Task: estimate the PBEsol result for AuPbSeF (P4/nmm).
Answer: ρ<sub>calc</sub> 10.73 g/cm3, average nearest-neighbor distance ⟨d<sub>NN</sub>⟩ 2.665 Å, a-axis lattice constant 4.040 Å, unit-cell parameter c 9.518 Å and average of the 8 shortest interatomic distances from the Au site 2.826 Å

Task: estimate the PBEsol result for Gd<sub>2</sub>CrO<sub>6</sub> (I-42m).
Answer: ρ<sub>calc</sub> 6.173 g/cm3, average nearest-neighbor distance ⟨d<sub>NN</sub>⟩ 1.933 Å, a-axis lattice constant 4.084 Å, unit-cell parameter c 14.92 Å and average of the 4 shortest interatomic distances from the Cr site 1.642 Å

Task: estimate the HSE06 result for Sr<sub>2</sub>Ag<sub>2</sub>SeTeF<sub>2</sub> (Cm).
Answer: ρ<sub>calc</sub> 6.087 g/cm3, average nearest-neighbor distance ⟨d<sub>NN</sub>⟩ 2.654 Å, a-axis lattice constant 18.13 Å, b-axis length 6.031 Å, unit-cell parameter c 9.513 Å and lattice parameter β (conventional cell) 90.12 deg

Q: What does r2SCAN give for cadmium gallium telluride (P-42m)?
A: The ρ<sub>calc</sub> is 5.516 g/cm3, the average nearest-neighbor distance ⟨d<sub>NN</sub>⟩ is 2.682 Å, the a-axis lattice constant is 6.004 Å, the unit-cell parameter c is 6.366 Å and the average of the 4 shortest interatomic distances from the Cd site is 2.818 Å.
Measurements on CdGa2Te4 (defect chalcopyrite, I-4) find a density of 5.63 g/cm³ (298 K).